Computed values

the 2D heterostructure GaS/TiNBr was studied in HSE06 with r2SCAN's spin-orbit shift, where its calculated Eg(TiNBr) equals 1.60 eV and its calculated Eg(GaS) equals 3.30 eV.
Within r2SCAN, the ordered TiGe0.25Si1.75 (101) surface (I212121) is found to have an E_surf of 1.9 J/m2.
Pn-3m Cu2O(110) on P42/mnm GeO2(110), fit 2 was studied in r2SCAN+rVV10 with HSE06 band edges, where its band offset VBM(Cu2O) − VBM(GeO2) equals 3.47 eV and its band offset CBM(Cu2O) − CBM(GeO2) equals 1.67 eV.
Within r2SCAN+rVV10, the 2D heterostructure PbO/GaS is found to have an interlayer adhesion energy of 10.6 meV Å⁻², an interlayer distance d of 3.67 Å and an interfacial dipole step ΔV of -0.0103 eV.
Within r2SCAN+rVV10, cubic AlSb (110) deposited on cubic ZrCoBi (110), lattice match 2 is found to have a work of separation of 1.67 J/m2, a shortest distance across the interface of 2.33 Å and an interface dipole barrier of 0.641 eV.
tetragonal Zr2Ni (110) deposited on trigonal ZrSe2 (0001) was studied in r2SCAN+rVV10, where its shortest distance across the interface equals 2.62 Å and its interface dipole barrier equals -1.79 eV.
Within HSE06 with spin-orbit coupling where it matters, averaged at 300 K, over all directions, wurtzite zinc monoselenide is found to have an average hole effective mass (HSE06) of 0.79 m_0. When ZnSe (zincblende, F-43m) is measured, the hole mass is 0.6 m_e.
Within r2SCAN+rVV10, rhombohedral KYS2 (10-14) deposited on hexagonal WSe2 (0001) is found to have a work of separation of 0.320 J/m2, a shortest distance across the interface of 3.47 Å and an interface dipole barrier of -0.137 eV.
GaGeO3 (P-31m) was studied in derived from HSE06 and from an estimate of the branch point (r2SCAN), where its shifted charge neutrality level (CNL) relative to the CBM equals -1.121 eV.
Within r2SCAN+rVV10 with HSE06 band edges, tetragonal Sn (110) on a cubic BaF2 (110) substrate (remark: this method failed a lab check: a barrier's change between two metals on one substrate) is found to have an electron barrier height of 3.49 eV and a hole barrier height of 5.34 eV.
tetragonal PrOBr (001) deposited on cubic Ge (100), lattice match 3 was studied in r2SCAN+rVV10, where its work of separation equals 0.298 J/m2, its shortest distance across the interface equals 2.86 Å and its interface dipole barrier equals -0.0914 eV.
cubic LiZnN (110) deposited on rhombohedral B (01-12) was studied in r2SCAN+rVV10, where its work of separation equals 2.88 J/m2, its shortest distance across the interface equals 1.47 Å and its interface dipole barrier equals -2.13 eV.
Within r2SCAN+rVV10, a film of Mo (110) on Mo2C (101) (ζ-Fe2N structure) is found to have a work of separation of 4.62 J/m2, an interfacial work of adhesion (bounded above by 2γ of the metal) of 4.62 J/m2, a contact angle (CA) of 68.2 ° and an equilibrium interfacial distance d0 of 1.60 Å.
Within HSE06 + spin-orbit coupling, the junction between In0.1875Al0.125Ga0.6875As and GaAs0.9375P0.0625 on GaAs(001) is found to have a band offset CBM(GaAs0.9375P0.0625) − CBM(In0.1875Al0.125Ga0.6875As) of 0.0912 eV, a band offset VBM(In0.1875Al0.125Ga0.6875As) − VBM(GaAs0.9375P0.0625) of 0.0337 eV, a calculated Eg(In0.1875Al0.125Ga0.6875As) of 1.23 eV and a calculated Eg(GaAs0.9375P0.0625) of 1.35 eV.
Within r2SCAN+rVV10, TiN(001) on HfSiO4(100) (zircon structure) is found to have an equilibrium interfacial distance d0 of 2.09 Å.
Within r2SCAN+rVV10, hexagonal YB2 (10-11) deposited on orthorhombic ZrO2 (100) is found to have a shortest distance across the interface of 1.48 Å and an interface dipole barrier of -0.813 eV.